DFT results

- amorphous In-Ga-Zn-O (In:Ga:Zn = 2:1:1), Zn atom (bonded to 4 O; 3.36 Å from the defect) at an O vacancy with one H 2.1 Å away (charge -1; as H on metal; the missing O was bonded to 2 Ga and 1 Zn; the metals nearest to the vacant site are Ga at 1.6 Å, Zn at 1.9 Å, Ga at 1.9 Å, Ga at 2.7 Å and Zn at 3.4 Å): r2SCAN (remark: such values missed their lab check; a learned potential made the glass; it may ionize in a larger cell; metals trap two of the electrons, and in HSE06 such forms are almost never as stable as charge +1) ⁶⁷Zn NQCC (C_Q) -7.6 MHz, η$_{Q}$ 0.42
- oxygen vacancy with added hydrogen near the interface between Al$_{2}$O$_{3}$ and (001) germanium, located 0.4 Å into the amorphous Al$_{2}$O$_{3}$ film from interface 1, the upper (001) germanium surface: HISS (remark: one site in one model; includes a wider rearrangement of the stack; not checked against measurements) E$_{b}$ vs. free H atom (E$_{F}$ = E$_{V}$ of Ge, positive if bound) 3.97 eV, binding energy E$_{b}$ with respect to a free H atom (E$_{F}$ at Ge mid-gap, E$_{b}$ > 0 if bound) 3.50 eV